{"formula": "tetragonal Mn6N2PtRu", "sg": "P4/mmm", "xc": "LDA", "remark": "doubtful", "total magnetic moment per atom [Bohr magnetons per atom]": 1.11}
{"formula": "NiSi2", "sg": "Fm-3m", "xc": "revPBE", "remark": "without LO-TO splitting", "maximum zone-center phonon frequency (no LO-TO splitting) [cm⁻¹]": 313}
{"formula": "PdS3Se3Ta2", "case": "freestanding sheet", "xc": "PBE", "length of lattice vector a [angstrom]": 3.333, "unit-cell parameter b [angstrom]": 18.69, "average distance from each atom to its closest neighbor [angstrom]": 2.461, "height difference Δz between the highest and lowest atoms [angstrom]": 3.774, "shortest Se nearest-neighbour distance [angstrom]": 2.472, "longest Se bond length in the first coordination shell [angstrom]": 3.333}
{"formula": "tetragonal BiCrO3", "sg": "P4mm", "case": "at 6 gigapascals", "experiment": "BiCrO3 (C2/c) at ambient pressure: saturation moment per atom = 0.01 μB (in a saturating field, approximate weak net moment of antiferromagnet, below 120 K)", "xc": "PBEsol", "total magnetic moment per atom [Bohr magnetons per atom]": 0.59}
{"formula": "monoclinic Se4SnV", "sg": "P2/m", "case": "ε_[010] = -1.5%, uniaxial", "xc": "PBE+rVV10L", "theoretical E_g [eV]": 0.00}
{"formula": "hexagonal FeSe", "sg": "P6_3/mmc", "case": "uniaxial strain ∥ [1-100]: +1.5%, transverse dimensions constant", "xc": "LDA", "theoretical E_g [eV]": 0.00}
{"formula": "orthorhombic N2VW", "sg": "Pmm2", "case": "biaxially strained by +0.8% in the (001) plane", "xc": "SevenNet-l3i5 (machine-learned potential)", "energy difference ΔE with respect to the unstrained lattice [meV atom⁻¹]": 2.319, "mean in-plane stress σ_∥ (positive = tensile) [GPa]": 4.769}
{"formula": "trigonal C6GeSi5", "sg": "P3m1", "xc": "PET-OMAD-S (machine-learned potential)", "ΔH_f [eV atom⁻¹]": -0.15}
{"formula": "hexagonal AgLaO2", "sg": "P-6m2", "case": "biaxially strained by -1.5% in the (0001) plane", "xc": "PBE", "length of lattice vector a [angstrom]": 4.140, "unit-cell edge length c [angstrom]": 4.861, "ρ_calc [g/cm^3]": 6.417, "average distance from each atom to its closest neighbor [angstrom]": 2.390, "shortest Ag nearest-neighbour distance [angstrom]": 2.390, "longest Ag bond length in the first coordination shell [angstrom]": 2.430}
{"formula": "SrSc2TiO6", "sg": "P4/mmm", "xc": "rigid-ion Morse (force field)", "average volume per atom [Å³/atom]": 13.2}
{"formula": "rhombohedral Al2O3", "sg": "R3m", "case": "biaxially strained by +1.5% in the (0001) plane", "xc": "rigid-ion Morse (force field)", "energy difference ΔE with respect to the unstrained lattice [meV atom⁻¹]": 6.358, "mean in-plane stress σ_∥ (positive = tensile) [GPa]": 7.516}
{"formula": "cubic perovskite BaNbO3", "xc": "PBEsol", "ΔH_f [eV atom⁻¹]": -2.89}